First-principles data

At the DFT (r2SCAN) level, HfSn3Zr4N2 (Fmmm, no. 69) shows a lowest optical phonon at the zone centre (negative if imaginary) of -56.07 cm⁻¹.
According to PET-OMat-S (machine-learned potential), BaNiCu2 (R3m, no. 160) has a lowest optical phonon at the zone centre (negative if imaginary) of 47.41 cm⁻¹.
According to DFT (r2SCAN), MoCo5 (P-62m) (remark: doubtful) has a lowest optical phonon at the zone centre (negative if imaginary) of 140.9 cm⁻¹.
According to vdW-DF2, TaRh2Zn (P4/mmm, no. 123) has a lowest optical phonon at the zone centre (negative if imaginary) of 86.46 cm⁻¹.
At the PET-OMat-S (machine-learned potential) level, Co3Ni (Pm-3m) (at 6 GPa) shows a lowest optical phonon at the zone centre (negative if imaginary) of 194.9 cm⁻¹.
At the DFT-PBEsol level, CdHOBr (P63mc, no. 186) (+1.5% biaxial strain in the (0001) plane) shows a lowest optical phonon at the zone centre (negative if imaginary) of 29.45 cm⁻¹, a mean electronic relative permittivity of 4.341, a long-wavelength refractive index (mean over directions) of 2.083 and a birefringence (extraordinary less ordinary index) of -0.090.
At the DFT (r2SCAN) level, Rb5CuSbAs (R3m) (on the lattice of Cs5CuSbAs) shows a lowest optical phonon at the zone centre (negative if imaginary) of 25.23 cm⁻¹.
According to hybrid DFT (HSE06), TiNb (Fd-3m, no. 227) has a lowest optical phonon at the zone centre (negative if imaginary) of -127.5 cm⁻¹.
At the MACE-MPA-0 (machine-learned potential) level, Ni4LiSb (C2/m, no. 12) shows a lowest optical phonon at the zone centre (negative if imaginary) of 111.2 cm⁻¹.
According to PBEsol+D3, RbMgCl3 (Pm-3m) (+0.5% biaxial strain in the (110) plane) has a lowest optical phonon at the zone centre (negative if imaginary) of 80.44 cm⁻¹.
At the DFT (r2SCAN) level, ordered W0.5Mo0.5O3 (R3m, no. 160) (at 2 GPa) shows a lowest optical phonon at the zone centre (negative if imaginary) of -76.48 cm⁻¹.
At the DFT (r2SCAN) level, V4CrNi (P4/mmm, no. 123) shows a lowest optical phonon at the zone centre (negative if imaginary) of 104.5 cm⁻¹.
According to DFT-PBEsol, Y2ZnIn (P4/mmm, no. 123) has a lowest optical phonon at the zone centre (negative if imaginary) of 103.4 cm⁻¹.
At the DFT (r2SCAN) level, Mn2Fe7 (P-31m, no. 162) (remark: not the ground state; doubtful: the cells may be in different spin or electronic states, so their differences needn't come from the stated change) shows a lowest optical phonon at the zone centre (negative if imaginary) of 154.8 cm⁻¹.
At the DFT-PBEsol level, monoclinic wolframite-type CuWO4 (+1% biaxial strain in the (010) plane) (remark: not the ground state) shows a lowest optical phonon at the zone centre (negative if imaginary) of 96.80 cm⁻¹.
According to DFT-PBEsol, ordered Hf0.25Ti0.75Zn (I4/mmm, no. 139) has a lowest optical phonon at the zone centre (negative if imaginary) of 54.33 cm⁻¹.
At the hybrid DFT (HSE06) level, KRbMg3GeP4 (P2, no. 3) shows a lowest optical phonon at the zone centre (negative if imaginary) of 48.71 cm⁻¹.
According to DFT (LDA), Zn2N (Pnnm, no. 58) has a lowest optical phonon at the zone centre (negative if imaginary) of 41.42 cm⁻¹.
According to DFT-PBEsol, Cu2CdSnS2Te2 (Fmm2, no. 42) has a lowest optical phonon at the zone centre (negative if imaginary) of 44.26 cm⁻¹.
According to MACE-MPA-0 (machine-learned potential), TaNb3C3 (R3m, no. 160) has a lowest optical phonon at the zone centre (negative if imaginary) of 68.88 cm⁻¹.
According to hybrid DFT (HSE06), ZrMn2 (I4/mmm, no. 139) has a lowest optical phonon at the zone centre (negative if imaginary) of 140.9 cm⁻¹.
At the MACE-MPA-0 (machine-learned potential) level, Co3Si (Pm-3m, no. 221) shows a lowest optical phonon at the zone centre (negative if imaginary) of 144.5 cm⁻¹.
According to DFT-PBEsol, ordered InTe0.5Se0.5 (P4mm, no. 99) has a lowest optical phonon at the zone centre (negative if imaginary) of 35.90 cm⁻¹, a resistivity from phonons at 300 K (in the basal plane) of 29.32 μΩ cm, a resistivity from phonons at 300 K (along c) of 49.71 μΩ cm, an electron-phonon coupling constant λ of 0.927 and an electrons' mean free path at 300 K of 4.217 nm.
According to DFT (r2SCAN), ScAgGa (P-6m2, no. 187) (-0.75% uniaxial strain along [1-100]) has a lowest optical phonon at the zone centre (negative if imaginary) of 94.99 cm⁻¹.